Calculated properties

Nb2FePtSn2 (space group I-42d), neutral Nb vacancy, 24-atom cell by vdW-DF-cx (remark: doubtful: the moment doesn't fit the electron count, so bands are partly filled on this k-mesh) -> calculated electronic gap between occupied and empty levels 0.000 eV
monoclinic NbAs2 (space group #12), bismuth dopant on an arsenic site (BiAs) (8-fold site), site fraction 1/24 by CAM-B3LYP -> calculated electronic gap between occupied and empty levels 0.000 eV
orthorhombic Al3NP2 (space group #44), germanium dopant on a nitrogen site (GeN), site fraction 1/9 by r²SCAN+D3(BJ) -> calculated electronic gap between occupied and empty levels 0.000 eV
tetragonal In3PAsSb (space group #115), neutral phosphorus vacancy (VP) (site 1 of 2), 24-atom supercell by DFT (r2SCAN) -> calculated electronic gap between occupied and empty levels 0.000 eV
orthorhombic KSrBr3 (space group #63), selenium dopant on a bromine site (SeBr) (next to 2 K and 2 Sr), site fraction 1/18 by DD-PBE0 -> calculated electronic gap between occupied and empty levels 3.658 eV, net magnetic moment of the simulation cell (spin only) 1 μB, largest local spin magnetic moment μ_spin 0.530 μB
trigonal In3Ga3As2Sb4 (space group #156), lead dopant on an indium site (PbIn) (site 1 of 3), site fraction 1/9 by DFT (PBEsol) -> calculated electronic gap between occupied and empty levels 0.000 eV
rhombohedral CrAlF6 (space group #148), neutral aluminum vacancy (VAl), 32-atom supercell by hybrid DFT (HSE06) -> calculated electronic gap between occupied and empty levels 2.940 eV, net magnetic moment of the simulation cell (spin only) 9 μB, largest local spin magnetic moment μ_spin 2.579 μB
rhombohedral Ga6AlN7 (space group #160), silicon dopant on a nitrogen site (SiN) (site 1 of 7), 4.76% Si-doped by HSE12 -> calculated electronic gap between occupied and empty levels 0.000 eV
hexagonal SrCuBi (space group #194), cobalt dopant on a copper site (CoCu), site fraction 1/8 by vdW-DF2 (remark: doubtful: the moment doesn't fit the electron count, so bands are partly filled on this k-mesh) -> calculated electronic gap between occupied and empty levels 0.000 eV
bridgmanite (MgSiO3) (space group Pnma), Pb substituting for Si, 25% Pb by vdW-DF-cx -> calculated electronic gap between occupied and empty levels 1.957 eV
monoclinic Ga7P2As4Sb (space group #8) by rMS-RPBEl -> calculated electronic gap between occupied and empty levels 0.000 eV
monoclinic Rb2K2RhO4 (space group #12), chromium dopant on a rhodium site (CrRh), site fraction 1/4 by r²SCAN0 -> calculated electronic gap between occupied and empty levels 2.273 eV, net magnetic moment of the simulation cell (spin only) 9 μB, largest local spin magnetic moment μ_spin 1.589 μB
tetragonal LiZn2GaO4 (space group #121), neutral lithium vacancy (VLi), 32-atom supercell by DD-r²SCANH -> calculated electronic gap between occupied and empty levels 0.000 eV, net magnetic moment of the simulation cell (spin only) 1 μB, largest local spin magnetic moment μ_spin 0.236 μB
trigonal W3MoS5Te3 (space group #156) by HSE12s+SOC -> calculated electronic gap between occupied and empty levels 0.033 eV
galena (PbS) (space group #225), iridium dopant on a lead site (IrPb), 6.25% Ir-doped by DFT (PBEsol) (remark: doubtful: the moment doesn't fit the electron count, so bands are partly filled on this k-mesh) -> calculated electronic gap between occupied and empty levels 0.000 eV
orthorhombic WMoS2Se2 (space group #31), scandium dopant on a tungsten site (ScW), site fraction 1/4 by DFT (r2SCAN) (remark: doubtful: the moment doesn't fit the electron count, so bands are partly filled on this k-mesh) -> calculated electronic gap between occupied and empty levels 0.000 eV
orthorhombic Ba2ZnBi2 (space group #36), selenium dopant on a bismuth site (SeBi) (8-fold site), site fraction 1/12 by DFT (r2SCAN) -> calculated electronic gap between occupied and empty levels 0.000 eV
cubic pyrochlore Ca2Ta2O7, rhenium dopant on a calcium site (ReCa), site fraction 1/8 by DFT (PBEsol) -> calculated electronic gap between occupied and empty levels 0.440 eV
monoclinic GdP5 (space group #11), calcium dopant on a gadolinium site (CaGd), site fraction 1/6 by hybrid DFT (HSE06) -> calculated electronic gap between occupied and empty levels 0.000 eV
orthorhombic Mg2C3 (space group #58), nickel dopant on a magnesium site (NiMg), 12.5% Ni-doped by DD-PBE0 -> calculated electronic gap between occupied and empty levels 1.490 eV, net magnetic moment of the simulation cell (spin only) 2 μB, largest local spin magnetic moment μ_spin 1.425 μB
Ga5As2Sb3 (space group I-4m2) by optPBE-vdW -> calculated electronic gap between occupied and empty levels 0.000 eV
tetragonal CdHgSeTe (space group #115), aluminum dopant on a cadmium site (AlCd), site fraction 1/8 by optB88-vdW -> calculated electronic gap between occupied and empty levels 0.000 eV
trigonal HgZn3S3Se (space group #156), silver dopant on a mercury site (AgHg) (next to 4 S), 12.5% Ag-doped by hybrid DFT (HSE06) -> calculated electronic gap between occupied and empty levels 0.000 eV
triclinic Sn3Ge2S5Se5 (space group #1), phosphorus dopant on a sulfur site (PS) (site 2 of 5), site fraction 1/10 by DFT (LDA) -> calculated electronic gap between occupied and empty levels 0.000 eV